DFT results

With HSE06, we obtain for the magnesium-fluorine pair (Mg_In–F_O) in cubic In₂O₃ (minimum-energy configuration at every charge state) (remark: the supercell may bias an open shell's anisotropy; not checked against measurements) a change in defect formation energy at -1.5% volumetric strain under hydrostatic deformation, charge state +1, Fermi level at the VBM of -30 meV, a change in defect formation energy at +1.5% volumetric strain under hydrostatic deformation, charge state +1, Fermi level at the VBM of 20 meV, a change in defect formation energy at -2% biaxial strain in the (001) plane, most favorable orientation, charge state +1, Fermi level at the VBM of -100 meV, a change in defect formation energy at +2% biaxial strain in the (001) plane, most favorable orientation, charge state +1, Fermi level at the VBM of 11 meV, a strain-induced shift in formation energy for the lowest-energy defect orientation, uniaxial stress along [110], -1% strain, q = +1, EF = E_VBM of -17 meV and a strain-induced shift in formation energy for the lowest-energy defect orientation, uniaxial stress along [110], +1% strain, q = +1, EF = E_VBM of -2 meV.